First-principles data

At the r²SCAN+rVV10 with the RPA's correction level, a neutral Ag vacancy in Ag2CdGeTe2S2 (space group C2) shows an Ag vacancy formation energy with RPA correction of 0.60 eV.
At the r²SCAN+rVV10 with the RPA's correction level, the neutral point defect Va_Ag in ordered AgGaTe₀.₅S₁.₅ (space group C2) shows an Ag vacancy formation energy with RPA correction of 0.97 eV.